{"formula": "hydroxylated m-HfO₂(-111) with 2.3 terminal and 2.3 bridging OH per nm²", "case": "reaction O-H* + GeI4 → O-GeI3* + HI (first ligand exchange), 1.31 nm² cell", "xc": "r²SCAN+rVV10", "remark": "the saddle may be that of another motion", "zero-point correction to the activation barrier (from an intermediate) [eV]": -0.13, "zero-point correction to the transition-state energy (relative to the separated reactants) [eV]": 0.02}
{"formula": "(10-10)-oriented AlN functionalized with a single NH₂ at every surface Al site and a single H at every surface N site", "case": "reaction N-AlCl2* + NH2 → N-AlCl(NH2)* + Cl (ligand's substitution by a radical; following N-H* + AlCl3 → N-AlCl2* + HCl; the grafted Al is bonded to one N and two NH2 of the surface), 0.93 nm² cell", "xc": "r²SCAN+rVV10", "zero-point correction to the activation barrier (from the adsorbed state) [eV]": 0.04, "zero-point correction to the transition-state energy (relative to the separated reactants) [eV]": 0.09, "zero-point correction to the adsorption energy before reaction [eV]": 0.06, "zero-point correction to the reaction energy (from the separated reactants to the separated products) [eV]": 0.16}